Simulation summary

Crystal; Space group; Theory; Result
trigonal PuLi2At6; P-31m; r²SCAN+rVV10; "calculated least direct gap 0.47 eV; calculated band gap with spin-orbit coupling 0.30 eV"
BaGaBi2; P4/mmm; r²SCAN+rVV10; "states at the Fermi level per eV per atom of its element (Ba 5d) 0.27; states at the Fermi level per eV per atom of its element (Ga 4s) 0.046; states at the Fermi level per eV per atom of its element (Ga 4p) 0.28; states at the Fermi level per eV per atom of its element (Bi 6s) 0.031; states at the Fermi level per eV per atom of its element (Bi 6p) 0.44"
tetragonal SrRb2I2Cl2; I4/mmm; r²SCAN+rVV10; "mean Bader charge (Rb) 0.87 e; mean Bader charge (Sr) 1.57 e; mean Bader charge (I) -0.81 e; mean Bader charge (Cl) -0.84 e"
orthorhombic Au2RuMg8; Immm; r2SCAN meta-GGA; "unscreened plasma energy of free electrons 4.39 eV; least unscreened plasma energy over polarisations 2.82 eV; lowest plasmon 11.41 eV; plasmonic quality −ε1/ε2 at 633 nm 0.26; sunlight absorbed by an opaque piece 35 %; daylight through a 10 nm film 21 %"
orthorhombic InMg2Sc; Cmcm; r2SCAN meta-GGA; "permittivity at 633 nm (ε1) -5.9; permittivity at 633 nm (ε2) 23"
monoclinic Pu2YTl3S6; C2/m; r²SCAN+rVV10 shifted to the HSE06 gap; "calculated onset above band gap 0.00 eV; onset of direct absorption at 10 per μm 3.59 eV; direct absorption at 589 nm 0.00 per μm; efficiency of an ideal solar cell 0.5 μm thick by direct absorption 11.8 %"
orthorhombic Zn6PdNi5; Cmmm; r2SCAN meta-GGA; "plasma frequency 6.17 eV; rms Fermi velocity 8.19 ×10⁵ m/s; resistivity times mean free path 10.9 ×10⁻¹⁶ Ω m²; lowest plasma frequency 5.20 eV; highest plasma frequency 7.65 eV; resistivity times mean free path along best axis 7.11 ×10⁻¹⁶ Ω m²"
Mn4Co3Pt; Pmmm; r2SCAN meta-GGA; "unscreened plasma energy of free electrons 4.57 eV; least unscreened plasma energy over polarisations 4.43 eV; lowest plasmon 14.14 eV; sunlight absorbed by an opaque piece 44 %; daylight through a 10 nm film 23 %; width of hyperbolic range 0.00 eV"
monoclinic Sr3P14; P2_1/c; r2SCAN meta-GGA; distance to the next valence band 0.00 eV
trigonal Al4Pr3Si6; P-3m1; r2SCAN meta-GGA; "unscreened plasma energy of free electrons 3.65 eV; least unscreened plasma energy over polarisations 1.33 eV; lowest plasmon 14.92 eV; sunlight absorbed by an opaque piece 47 %; daylight through a 10 nm film 24 %; width of hyperbolic range 0.16 eV"
tetragonal AcCmV2O8; I-4m2; r2SCAN meta-GGA; site moments (Cm) 6.52 μB
tetragonal Cu4PdSr2Ge3; P-4m2; r2SCAN meta-GGA; "unscreened plasma energy of free electrons 4.52 eV; least unscreened plasma energy over polarisations 2.37 eV; lowest plasmon 13.55 eV; plasmonic quality −ε1/ε2 at 633 nm 0.46; sunlight absorbed by an opaque piece 38 %; daylight through a 10 nm film 36 %"
Y2Sc4Si3O2; I4/mmm; r2SCAN meta-GGA; hydrostatic bulk modulus 103 GPa
orthorhombic Pd3RhAs2; Ibam; r2SCAN meta-GGA; formation energy -0.39 eV/atom
monoclinic Sn2In8Pd; C2/m; r2SCAN meta-GGA; states at the Fermi level 0.39 per eV per atom
rhombohedral Ni3Gd; R-3m; r2SCAN meta-GGA; "states at the Fermi level per eV per atom of its element (Gd 5d) 0.40; states at the Fermi level per eV per atom of its element (Gd 4f) 0.021; states at the Fermi level per eV per atom of its element (Ni 3d) 0.65"
CaBiInCl6; P-31c; r²SCAN+rVV10; "electron mass (in the ab plane) 1.6 m_e; electron mass (along c) 1.4 m_e"
monoclinic In3Ir2Y2; C2/m; r2SCAN meta-GGA; "mean Bader charge (Y) 1.70 e; mean Bader charge (Ir) -1.80 e; mean Bader charge (In) 0.06 e"
Li3U3VSe8; R-3m; r2SCAN meta-GGA; formation energy -1.49 eV/atom
monoclinic MgTlPS4; P2_1/m; r2SCAN meta-GGA; "electron mass (along [10−1]) 0.36 m_e; electron mass (along b) 0.59 m_e; electron mass (at 19° from [101]) 0.85 m_e"
V2PdC; P63/mmc; r2SCAN meta-GGA; "reflectance (450 nm) 58 %; reflectance (550 nm) 63 %; reflectance (633 nm) 65 %; reflectance (650 nm) 66 %"
BaAg6F12; R-3m; r2SCAN meta-GGA; magnetic moment 0.00 μB/atom
orthorhombic Zr2Ba2O5; Imma; r2SCAN meta-GGA; "states at the Fermi level per eV per atom of its element (Ba 5d) 0.047; states at the Fermi level per eV per atom of its element (Zr 4d) 0.14; states at the Fermi level per eV per atom of its element (O 2p) 0.003"
tetragonal ZrSc2YSb2; I4mm; r2SCAN meta-GGA; "reflectance (450 nm) 40 %; reflectance (550 nm) 39 %; reflectance (633 nm) 41 %; reflectance (650 nm) 42 %"